When a cubic Ir(111)/tetragonal MgTa2O6(101) junction is calculated with r2SCAN+rVV10, the minimum atom–atom distance between film and substrate is 2.07 angstrom and the interfacial dipole energy is 1.14 eV.
We ran r2SCAN+rVV10 on a tetragonal IrO2(100)/cubic BP(110) junction and found that its minimum atom–atom distance between film and substrate is 1.44 angstrom and its interfacial dipole energy is 0.40 eV.
When a tetragonal CuAl2(101)/monoclinic HfO2(111) junction is calculated with r2SCAN+rVV10, the minimum atom–atom distance between film and substrate is 1.77 angstrom and the interfacial dipole energy is 1.25 eV.
When a trigonal Sb2Te(0001)/orthorhombic BaZnF4(110) junction is calculated with r2SCAN+rVV10, the minimum atom–atom distance between film and substrate is 2.86 angstrom and the interfacial dipole energy is -0.36 eV.
We ran r2SCAN+rVV10 on a cubic HoAs(100)/orthorhombic P(010) junction and found that its minimum atom–atom distance between film and substrate is 3.17 angstrom and its interfacial dipole energy is -0.38 eV.
We ran r2SCAN+rVV10 on a cubic ThGe(100)/tetragonal AgInSe2(110) junction and found that its minimum atom–atom distance between film and substrate is 2.51 angstrom and its interfacial dipole energy is -0.94 eV.
We ran r2SCAN+rVV10 on a tetragonal InBi(102)/orthorhombic YScO3(110) junction and found that its minimum atom–atom distance between film and substrate is 2.16 angstrom and its interfacial dipole energy is 1.77 eV.
When a tetragonal MgF2(100)/trigonal GeO2(10-11) junction is calculated with r2SCAN+rVV10, the minimum atom–atom distance between film and substrate is 1.77 angstrom.